Computed values

crystal, case, method, remark, centroid of the lowest Nb d-derived conduction-band level above the VBM [eV], "E_d,min − E_V for the lowest Nb d level in the conduction band [eV]", "top of the lowest Nb d-state band in the conduction band, VBM-referenced [eV]", filling fraction of the lowest-lying Nb d state in the conduction band [%], niobium share of the lowest Nb d band in the conduction band [%]
"In2O3:Nb (Ia-3, [Nb] = 4.8×10²⁰ cm⁻³, 1.56% of In sites)", "periodic array of neutral dopants, site beside 6 O, at the undoped r2SCAN lattice, site symmetry 2, no spin-orbit coupling", r²SCAN, not checked against measurements, 3.46, 3.31, 3.60, 0.0, 61